Simulation summary

Formula & Space group & System & Theory & Computed gap between filled and empty levels [eV] \\
\hline
ordered Hg₀.₂₅Zn₀.₇₅Se₀.₅Te₀.₅ & R3m & As_Se defect (next to 1 Hg and 3 Zn), 25% As & vdW-DF3-opt1 & 0.000 \\